Q: What does PBEsol ΔSCF on r2SCAN+rVV10 geometries give for an O atom (in CO; bonded to C) of reacted Mo(CO)6 (split into C5MoO5 (on Ge) and CO (on Ge)) on bare Ge(100), with buckled dimers (p(2×2)) (coverage 0.78 per nm²) (remark: its lab check passed, but had no case like this; other products may be lower; less sure, as electrons probably drifted into a level that the hole pulls down)?
A: The O 1s XPS binding energy referred to the vacuum level of the surface before adsorption and calibrated to a single measured peak is 538.19 eV.

Task: estimate the HSE06 ΔSCF on r2SCAN+rVV10 geometries result for a surface O atom (bonded to 2 Si; 2.3 Å below the surface's top heavy atom; one of 4 alike) of α-cristobalite SiO2(101) with 4.9 OCH3 per nm² (remark: its lab check passed, but had no case like this).
Answer: O 1s binding energy (referenced to the vacuum level, calibrated to one measured line) 536.98 eV and E_B(O 1s) − E_B(substrate O 1s) 0.18 eV

Q: What does HSE06 ΔSCF on r2SCAN+rVV10 geometries give for an O atom (bonded to Mo) of intact adsorbed MoO2Cl2 on ZnO(0001) (wurtzite, hydroxylated, 5.6 bridging OH/nm²) (surface concentration Γ = 0.92 nm⁻²) (remark: its lab check passed, but had no case like this; the slab has an unscreened polarization field; partly dissociated, with a bond stretched by over 18%; the slab's own field lowers the top's lines by roughly 0.2 eV against the substrate's; a bond of the surface opens; less sure, as electrons probably drifted into a level that the hole pulls down)?
A: The O 1s XPS binding energy referred to the vacuum level of the surface before adsorption and calibrated to a single measured peak is 534.33 eV and the E_B(O 1s) − E_B(substrate O 1s) is 1.22 eV.

Q: What does PBEsol ΔSCF on r2SCAN+rVV10 geometries give for an O atom (bonded to C and Al, and to Hf of the surface) of intact adsorbed AlMe2(OiPr) on hydroxylated (-111) face of monoclinic-phase HfO2 bearing 2.3 terminal and 2.3 bridging OH groups per square nanometer (surface concentration Γ = 0.76 nm⁻²) (remark: its lab check passed, but had no case like this)?
A: The O 1s XPS binding energy referred to the vacuum level of the surface before adsorption and calibrated to a single measured peak is 536.45 eV and the E_B(O 1s) − E_B(substrate O 1s) is 1.10 eV.

Task: estimate the PBEsol ΔSCF on r2SCAN+rVV10 geometries result for an O atom (in CO; bonded to C) of reacted Cr(CO)6 (split into C5CrO5 (on Ni and Si) and CO (on Ni)) on clean NiSi(010) surface (indexed in Pnma with b as the shortest axis) (surface concentration Γ = 0.89 nm⁻²) (remark: its lab check passed, but had no case like this; the thin slab distorts; the surface is metastable, as it has a lower form; other products may be lower).
Answer: O 1s XPS peak position on a Fermi-referenced binding-energy scale calibrated with one measured line 532.69 eV

Task: estimate the HSE06 ΔSCF on r2SCAN+rVV10 geometries result for α-Al2O3 with a fluorinated (0001) facet carrying bridging fluorine at an areal density of 15.3 nm⁻² (remark: its lab check passed, but had no case like this).
Answer: interior O 1s BE (depth ≈ 3 Å, vs. E_vac, one-point calibration to experiment) 538.25 eV

Q: What does r2SCAN ΔSCF on r2SCAN+rVV10 geometries give for a surface O atom (bonded to Sn, and to Si of the adsorbate; accepting an H bond from O; level with the adsorbate-free surface's top heavy atom) beside the adsorbed product of the step O-H* + SiMe3(NMe2) → O-SiMe3* + HNMe2 on hydroxylated rutile SnO2(110), with 4.7 terminal OH and 4.7 bridging OH per nm² (coverage 0.78 per nm²) (remark: its lab check passed, but had no case like this; the product may have lower forms)?
A: The O 1s XPS binding energy referred to the vacuum level of the surface before adsorption and calibrated to a single measured peak is 535.73 eV, the E_B(O 1s) − E_B(substrate O 1s) is -0.27 eV, the initial-state contribution to the substrate-referenced oxygen 1s binding-energy shift is -0.91 eV and the final-state (screening) contribution to the O 1s binding energy shift from the substrate line is 0.64 eV.

Q: What does r2SCAN ΔSCF on r2SCAN+rVV10 geometries give for a surface O atom (bonded to 3 Mo, and to W of the adsorbate; 0.1 Å above the adsorbate-free surface's top heavy atom) beside reacted W(CO)6 (split into C5O5W (on Mo and O) and CO (on Mo)) on Mo(110) with half a monolayer of O adsorbed at three-fold hollows in a (2×1) pattern (surface concentration Γ = 0.89 nm⁻²) (remark: its lab check passed, but had no case like this; other products may be lower)?
A: The O 1s XPS peak position on a Fermi-referenced binding-energy scale calibrated with one measured line is 530.77 eV.

Task: estimate the r2SCAN ΔSCF result for an O atom (bonded to 3 Al at 1.76 to 1.87 Å; 2.7 Å from the defect's centre; 3.7 Å into the amorphous Al2O3 from the electrode's outer plane) at an O vacancy (1.2 Å outside the electrode's outer plane) in a stack of amorphous Al2O3 between Mo(110) electrodes with 6.2 more O per nm² (remark: atoms' shifts narrowly missed their lab check; one small model of the interface; the stack has a lower, rebuilt form; the oxide's binding energies are probably too high).
Answer: Fermi-level-referenced O 1s binding energy (calibrated with one measured line) 531.63 eV

Task: estimate the r2SCAN ΔSCF on r2SCAN+rVV10 geometries result for an O atom (in C2H5O; bonded to C, and to 3 Ru of the surface) of reacted MeCHO (turned into C2H5O (with H from the slab, on Ru)) on H_fcc/Ru(0001) at θ_H = 1 (surface concentration Γ = 0.99 nm⁻²) (remark: other products may be lower).
Answer: O 1s XPS peak position on a Fermi-referenced binding-energy scale calibrated with one measured line 531.28 eV

Task: estimate the r2SCAN ΔSCF result for an O atom (bonded to 4 Hf at 2.10 to 2.35 Å; 3.9 Å into the monoclinic HfO2(010) from the electrode's outer plane) in a stack of monoclinic HfO2(010) between W(110) electrodes (remark: atoms' shifts narrowly missed their lab check; one small model of the interface; the oxide's binding energies are probably too high).
Answer: Fermi-level-referenced O 1s binding energy (calibrated with one measured line) 531.20 eV

Q: What does r2SCAN ΔSCF on r2SCAN+rVV10 geometries give for a surface O atom (bonded to H, and to P of the adsorbate; 1.8 Å above the adsorbate-free surface's top heavy atom) beside reacted PH3 (split into HP (on Ir and O), OH (with O from the slab, with no bond to the surface) and H (on Ir)) on Ir(111), with a quarter layer of O in fcc hollows (2×2) (coverage 0.98 per nm²) (remark: its lab check passed, but had no case like this; other products may be lower)?
A: The O 1s XPS peak position on a Fermi-referenced binding-energy scale calibrated with one measured line is 531.96 eV.

Q: What does r2SCAN ΔSCF give for an O atom (bonded to 1 Mo at 2.02 Å and 2 Hf at 2.04 to 2.05 Å; 1.9 Å into the monoclinic HfO2(010) from the electrode's outer plane) in a stack of Mo(110)–monoclinic HfO2(010)–Mo(110) junction with O added at an areal density of 5.6 nm⁻² (remark: atoms' shifts narrowly missed their lab check; one small model of the interface; the oxide's binding energies are probably too high)?
A: The Fermi-level-referenced O 1s binding energy (calibrated with one measured line) is 530.47 eV.

Task: estimate the PBEsol ΔSCF on r2SCAN geometries result for an O atom (bonded to 1 Ti at 1.98 Å and 2 Zr at 2.04 to 2.17 Å; 2.5 Å from the defect's centre; 1.9 Å into the monoclinic ZrO2(010) from the electrode's outer plane) at an O vacancy (2.0 Å into the monoclinic ZrO2(010) from the electrode's outer plane) in a stack of TiN(001)/m-ZrO2(010)/TiN(001) stack with 5.5 extra O atoms per nm² (remark: atoms' shifts narrowly missed their lab check; one small model of the interface; includes a wider rearrangement of the stack; atoms move off their sites; the defect has rebonded away from its first site; the oxide's binding energies are probably too high).
Answer: Fermi-level-referenced O 1s binding energy (calibrated with one measured line) 530.45 eV

Q: What does HSE06 ΔSCF on r2SCAN+rVV10 geometries give for a surface O atom (bonded to H and Zr; accepting 2 H bonds from O; 0.3 Å below the surface's top heavy atom; one of 3 alike) of hydroxylated m-ZrO2(-111) surface with terminal OH, bridging OH and H2O coverages of 2.3, 2.3 and 2.3 nm⁻² (remark: its lab check passed, but had no case like this)?
A: The O 1s binding energy (referenced to the vacuum level, calibrated to one measured line) is 535.82 eV and the E_B(O 1s) − E_B(substrate O 1s) is 1.32 eV.

Q: What does r2SCAN ΔSCF on r2SCAN+rVV10 geometries give for a surface O atom (bonded to H and Si, and to Hf of the adsorbate; donating an H bond to O; level with the adsorbate-free surface's top heavy atom; one of 3 alike) beside intact adsorbed HfBr4 on (0001) surface of 4H-SiC with every top-layer Si atom terminated by a single OH (surface concentration Γ = 1.02 nm⁻²) (remark: its lab check passed, but had no case like this; an idealized termination)?
A: The O 1s XPS binding energy referred to the vacuum level of the surface before adsorption and calibrated to a single measured peak is 537.30 eV.

Q: What does PBEsol ΔSCF on r2SCAN+rVV10 geometries give for an O atom (bonded to Ru; one of 2 alike) of intact adsorbed RuO4 on Si(111) surface with each outermost Si atom capped by one H atom (surface concentration Γ = 0.87 nm⁻²) (remark: its lab check passed, but had no case like this; at best metastable, as a reacted form is lower; a bond of the surface opens; less sure, as electrons probably drifted into a level that the hole pulls down)?
A: The O 1s XPS binding energy referred to the vacuum level of the surface before adsorption and calibrated to a single measured peak is 534.91 eV.

Task: estimate the r2SCAN ΔSCF on r2SCAN+rVV10 geometries result for an O atom (in C8H10O2Ru; bonded to C, and to W of the surface) of reacted tricarbonyl(2,3-dimethylbutadiene)ruthenium (split into C8H10O2Ru (on W) and CO (on W)) on bare W(110) (coverage 0.88 per nm²) (remark: its lab check passed, but had no case like this; other products may be lower).
Answer: O 1s XPS peak position on a Fermi-referenced binding-energy scale calibrated with one measured line 530.80 eV

Q: What does PBEsol ΔSCF on r2SCAN+rVV10 geometries give for an O atom (bonded to N; one of 2 alike) of gaseous nitric acid (HNO3) (isolated molecule)?
A: The O 1s binding energy (referenced to the vacuum level, calibrated to one measured line) is 540.56 eV and the O 1s binding energy shift relative to O bonded to 2 H in gas-phase H2O is 0.66 eV.

Q: What does PBEsol ΔSCF on r2SCAN+rVV10 geometries give for an O atom (in Cl2MoO2; bonded to Mo) of reacted MoO2Cl2 (split into ClMoO2 (on Ga and N) and Cl (on Ga)) on bare GaN(10-10) (coverage 1.01 per nm²) (remark: its lab check passed, but had no case like this; other products may be lower; less sure, as electrons probably drifted into a level that the hole pulls down)?
A: The O 1s XPS binding energy referred to the vacuum level of the surface before adsorption and calibrated to a single measured peak is 536.12 eV.

Task: estimate the r2SCAN ΔSCF on r2SCAN+rVV10 geometries result for an O atom (bonded to C and Ti; one of 4 alike) of gaseous tetraisopropoxotitanium (Ti(OiPr)4) (single molecule in vacuum).
Answer: O 1s binding energy (referenced to the vacuum level, calibrated to one measured line) 536.33 eV, O 1s binding energy shift relative to O bonded to 2 H in gas-phase H2O -3.57 eV, O 1s initial-state shift vs. O bound to 2 H in H2O(g) -0.69 eV and O 1s BE shift due to final-state effects, referenced to O with 2 bonded H neighbors in H2O vapor -2.88 eV

Task: estimate the PBEsol ΔSCF on r2SCAN geometries result for an O atom (bonded to 3 Hf at 2.07 to 2.16 Å; 2.0 Å from the defect's centre; 3.6 Å into the monoclinic HfO2(010) from the electrode's outer plane) at an O vacancy (2.0 Å into the monoclinic HfO2(010) from the electrode's outer plane) in a stack of TiN(001)/HfO2(010)/TiN(001) heterostructure with HfO2 in the monoclinic phase (remark: atoms' shifts narrowly missed their lab check; one small model of the interface; the stack has a lower, rebuilt form; the oxide's binding energies are probably too high).
Answer: Fermi-level-referenced O 1s binding energy (calibrated with one measured line) 531.07 eV

Task: estimate the HSE06 ΔSCF on r2SCAN+rVV10 geometries result for a surface O atom (bonded to 2 Ti, and to Mo of the adsorbate; 0.2 Å above the adsorbate-free surface's top heavy atom) beside the adsorbed product of the step MoO2Cl2 → MoO2Cl* + Cl* on clean anatase TiO2(101) (surface concentration Γ = 0.86 nm⁻²) (remark: its lab check passed, but had no case like this; the product may have lower forms).
Answer: O 1s XPS binding energy referred to the vacuum level of the surface before adsorption and calibrated to a single measured peak 536.77 eV and E_B(O 1s) − E_B(substrate O 1s) 1.13 eV

Q: What does HSE06 ΔSCF on r2SCAN+rVV10 geometries give for an O atom (bonded to H and C) of gaseous 1-dimethylamino-2-propanol (Hdmap) (single molecule in vacuum)?
A: The O 1s binding energy (referenced to the vacuum level, calibrated to one measured line) is 537.85 eV and the O 1s binding energy shift relative to O bonded to 2 H in gas-phase H2O is -2.05 eV.